r2SCAN+rVV10 gives a Ga atom (bonded to 3 C, and to O of the surface) of intact adsorbed GaEt3 on bare MgO(100) surface (coverage 0.71 per nm²) a shortest bond length Ga-C of 2.00 Å, a longest bond length Ga-C of 2.03 Å, a bond length Ga-O (to the surface) of 2.06 Å and a height above the adsorbate-free surface's top heavy atom of 2.2 Å.